First-principles data

compound & system & method & remark & relative enthalpy at 298 K (vs. separated reactants) [kJ mol⁻¹] \\
\hline
intermediate formed when H₂ oxidatively adds to RhCl(CO)₂ in the gas phase to afford RhH₂Cl(CO)₂ & S = 0, new bonds formed and old bonds not yet broken & PBE0-D3(BJ)//ωB97X-D3(BJ) & not checked against measurements & -42.6 \\
pre-reaction complex of the gas-phase insertion AlH(CH₃)₂ + SiH₂ → AlH(SiH₂CH₃)(CH₃) & calculated as a singlet & PW6B95-D3(BJ)//ωB97X-D3(BJ) & not checked against measurements & -194.3 \\